Computed values

| formula | system | method | remark | result |
|---|---|---|---|---|
| otherwise H-passivated Si(001)-2×1 surface | reaction Si3H8(g) → SiH(SiH3)2* + H* (dissociative adsorption) at the two atoms of one dimer (bare Si and bare Si), 2.36 nm² simulation cell | HSE06-D3(BJ)//r2SCAN+rVV10 | not checked against measurements | E_ads before reaction (negative = bound) -0.89 eV; overall reaction energy, from the separated reactants to the product -2.91 eV |
| β-Si3N4(0001) with 6.0 NH2 and 6.0 NH per nm² | reaction N-H* + SiH3(NiPr2) → N-SiH3* + HNiPr2 (first ligand exchange), 1.50 nm² cell | RPBE//r2SCAN+rVV10 | not checked against measurements | E_ads before reaction (negative = bound) 0.39 eV; reaction energy from separated reactants to separated products -0.30 eV; reaction energy to the adsorbed product state, referenced to the separated reactants, before desorption 0.14 eV; energy of desorption of the gaseous product -0.43 eV |
| α-cristobalite SiO₂(101) terminated by 4.9 non-geminal single silanol groups per nm² | reaction O-H* + Y(MeCp)3 → O-Y(MeCp)2* + MeCpH (first ligand exchange), 1.63 nm² simulation cell | ωB97M-V//r2SCAN+rVV10 | not checked against measurements | E_ads before reaction (negative = bound) -1.48 eV; reaction energy from separated reactants to separated products -0.84 eV; energy of reaction from isolated reactants to isolated products, at the best site identified -1.22 eV; reaction energy to the adsorbed product state, referenced to the separated reactants, before desorption -1.63 eV; energy of desorption of the gaseous product 0.79 eV |
| H-covered Si0.5Ge0.5(001)-2×1, strained to the lattice of Si (−2.0%) | reaction BH3(g) + H* → BH2* + H2(g) (exchange with a surface group; the two bonds swap partners) at a surface Si atom, 2.36 nm² cell | ωB97M-V//r2SCAN+rVV10 | not checked against measurements; one random arrangement of the alloy | E_ads before reaction (negative = bound) -0.62 eV |
| hydroxylated m-HfO₂(001) [7.6 bridging OH nm⁻²] | etch step HCl(g) → Cl (on 1 Hf) + H (on 1 O) (HCl splitting its H-Cl bond, starting over Hf and O), in-plane supercell area: 1.06 nm2 | HSE06-D3(BJ)//r2SCAN+rVV10 | not checked against measurements | E_ads before reaction (negative = bound) -0.40 eV; reaction energy ΔEr from the isolated reactants to the product -1.64 eV |
| Ge(111), with one Cl on each top Ge atom | etch step (*Ge)3GeCl + H2O(g) → (*Ge)3Ge(OH) + HCl(g) (H2O replacing Cl), 1.25 nm² cell | HSE06-D3(BJ)//r2SCAN+rVV10 with a ωB97M-V cluster correction | not checked against measurements | adsorption energy E_ads before reaction (negative = exothermic) -0.11 eV; reaction energy from separated reactants to separated products 0.57 eV; E(adsorbed products) − E(separated reactants) 0.32 eV; desorption energy E_des of the volatile product 0.25 eV |
| bare amorphous Al2O3 | ligand transfer O* + Hacac → O-H* + acac*, which hands acac to a top Al atom (originally bonded to 3 O), 1.11 nm² cell | RPBE//r2SCAN+rVV10 | not checked against measurements; one patch of a glass that a learned potential made | E_ads before reaction (negative = bound) -0.71 eV; reaction energy ΔEr from the isolated reactants to the product -1.51 eV; reaction energy (from the separated reactants to the product, in the surface's lowest form found) -2.13 eV |
| H-terminated 4H-SiC(0001) (one H per surface Si atom) | etch step (*C)3SiH + CF3(g) → (*C)3Si• + CHF3(g) (CF3• taking H), lateral cell size: 0.98 nm² | HSE06-D3(BJ)//r2SCAN+rVV10 | not checked against measurements; on the hexagonally stacked one of this polytype's two terraces | adsorption energy E_ads before reaction (negative = exothermic) -0.16 eV; reaction energy from separated reactants to separated products -0.71 eV; E(adsorbed products) − E(separated reactants) -0.88 eV; desorption energy E_des of the volatile product 0.17 eV |